crystal & space group & system & functional & remark & result & expt. \\
\hline
HfZr2N3 & Cm & - & PET-OMAD-S (machine-learned potential) & - & ΔE_f -1.93 eV per atom & - \\
α-GeTe & R3m & - & DFT (PBEsol) & - & computed electronic band gap 0.48 eV & optical gap 0.8 eV (crystalline, approximate absorption edge, probably Burstein-shifted above the true gap) \\
anti-CdI2-type Ti₂O & - & -3% biaxial strain in the (0001) plane & DFT (PBE) & without LO-TO splitting & ω_max(Γ) 498 cm⁻¹ & - \\
Sn₅C₃Ge₂ & P3m1 & - & WC & - & D(E) averaged from about 0.2 eV below to about 0.2 eV above E_F 0.238 states/eV per atom & - \\